Computed values

r2SCAN+D3(BJ) predicts that PdAg2 (space group Pnma) has a density of electronic states g(E) within roughly 0.4 eV on either side of the Fermi level of 0.325 states/eV per atom.

PBEsol gives the neutral V(Ti) defect (site 2 of 2) in Ti4TaNb3C8 (space group C2/m) (simulation box of 48 atoms) a density of electronic states g(E) within roughly 0.4 eV on either side of the Fermi level of 0.283 states/eV per atom.

HSEsol predicts that the Zr(Ir) defect in IrSn2 (space group Fm-3m) (on 1 of 8 sublattice sites) has a density of electronic states g(E) within roughly 0.4 eV on either side of the Fermi level of 0.313 states/eV per atom.

PBEsol gives Fe4Co4PtNi (space group P4mm) a density of electronic states g(E) within roughly 0.4 eV on either side of the Fermi level of 0.847 states/eV per atom, a spin polarisation of the electronic states near the Fermi level of -51.73 % and a largest on-site spin moment of 2.790 μB.

r²SCAN gives the In(Au) defect (next to 4 Au and 8 Pd) in TiPd4Au3 (space group C2/m) (on 1 of 12 sublattice sites) a density of electronic states g(E) within roughly 0.4 eV on either side of the Fermi level of 0.479 states/eV per atom.

r²SCAN predicts that the Nb(V) defect (site 1 of 2) in V3Cr5 (space group Cmmm) (on 1 of 12 sublattice sites) has a density of electronic states g(E) within roughly 0.4 eV on either side of the Fermi level of 0.758 states/eV per atom.

r²SCAN gives Sn substituting for Si (9-fold site) in LaPd6Si4 (space group P-6m2) (1 in 12) a density of electronic states g(E) within roughly 0.4 eV on either side of the Fermi level of 0.424 states/eV per atom.

HSEsol predicts that a neutral Mo vacancy in TiMo2Ge6 (space group C222) (36-atom cell) has a density of electronic states g(E) within roughly 0.4 eV on either side of the Fermi level of 0.312 states/eV per atom.

HSE12s gives Co substituting for Ir in MoIr3 (space group P63/mmc) (1 in 18) a density of electronic states g(E) within roughly 0.4 eV on either side of the Fermi level of 0.511 states/eV per atom.

TM predicts that Ir2AuZn3 (space group P2/m) has a density of electronic states g(E) within roughly 0.4 eV on either side of the Fermi level of 0.229 states/eV per atom.

PBEsol predicts that a neutral Ge vacancy (site 3 of 3) in La2Ir3RhGe4 (space group P-4m2) (30-atom cell) has a density of electronic states g(E) within roughly 0.4 eV on either side of the Fermi level of 0.567 states/eV per atom.

mBEEF gives Ba8Pt3S (space group R-3m) a density of electronic states g(E) within roughly 0.4 eV on either side of the Fermi level of 0.715 states/eV per atom.

rev-vdW-DF2 gives Ti12Al4C7P (space group P-6m2) (far pair) a density of electronic states g(E) within roughly 0.4 eV on either side of the Fermi level of 0.358 states/eV per atom.

vdW-DF-cx predicts that the Zr(Ti) defect in TiAl2 (space group Cmmm) (on 1 of 12 sublattice sites) has a density of electronic states g(E) within roughly 0.4 eV on either side of the Fermi level of 0.479 states/eV per atom.

HSE06 gives the Hf(Au) defect in TiAu4 (space group I4/m) (dopant: Hf, 6.25%) a density of electronic states g(E) within roughly 0.4 eV on either side of the Fermi level of 0.448 states/eV per atom.

HSEsol gives TiNi2ZnAl4 (space group I4/mmm) a density of electronic states g(E) within roughly 0.4 eV on either side of the Fermi level of 0.317 states/eV per atom.

SG4 gives a neutral Nb-on-Ta antisite (14-fold site) in Ta3NbMo2 (space group P4/mmm) (24-atom cell) a density of electronic states g(E) within roughly 0.4 eV on either side of the Fermi level of 0.996 states/eV per atom.

HSE06 gives the Cu(Au) defect in BaCa2Au2 (space group I4/mmm) (on 1 of 10 sublattice sites) a density of electronic states g(E) within roughly 0.4 eV on either side of the Fermi level of 0.575 states/eV per atom.

HSEsol predicts that the F(S) defect (next to 2 Hf and 1 Sb) in a sheet of HfSbS4 (on 1 of 24 sublattice sites) has a density of electronic states g(E) within roughly 0.4 eV on either side of the Fermi level of 0.157 states/eV per atom.

LDA gives Sc3HfC2Sb2 (space group P3m1) a density of electronic states g(E) within roughly 0.4 eV on either side of the Fermi level of 0.449 states/eV per atom.

vdW-DF3-opt2 gives CaPdNi3B (space group P6/mmm) a density of electronic states g(E) within roughly 0.4 eV on either side of the Fermi level of 0.569 states/eV per atom.

r²SCAN gives Mn5ZnGa4 (space group P4/mmm) a density of electronic states g(E) within roughly 0.4 eV on either side of the Fermi level of 0.499 states/eV per atom, a spin polarisation of the electronic states near the Fermi level of -28.16 % and a largest on-site spin moment of 3.346 μB.

r²SCAN predicts that the neutral Pd(Al) defect in SrPd2Al (space group P63/mmc) (simulation box of 32 atoms) has a density of electronic states g(E) within roughly 0.4 eV on either side of the Fermi level of 0.414 states/eV per atom.

r²SCAN predicts that a neutral La vacancy (next to 4 Ge and 2 I) in La6Ge3I5 (space group P-1) (28-atom cell) has a density of electronic states g(E) within roughly 0.4 eV on either side of the Fermi level of 0.358 states/eV per atom.